DFT results

A surface Cu atom (bonded to 9 Cu, and to C of the adsorbate; level with the adsorbate-free surface's top heavy atom; one of 3 alike) beside reacted COS (split into CO (on Cu) and S (on Cu)) on adsorbate-free Cu(111) (coverage 1.14 per nm²) was studied in PBEsol ΔSCF on r²SCAN+rVV10 geometries (remark: its lab check passed, but had no case like this; other products may be lower), where its BE(Cu 2p3/2) relative to the Fermi edge with single-line experimental calibration equals 933.04 eV and its ΔEB(Cu 2p3/2) relative to the substrate line equals 0.23 eV.